Experimentally, AlBr3 (P21/c) has a formation enthalpy of -511 kJ/mol, or -1.32 eV/atom (298 K). Calculations on aluminium bromide in No. 14 with r2SCAN-L yield a formation energy from the elements of -1.19 eV per atom.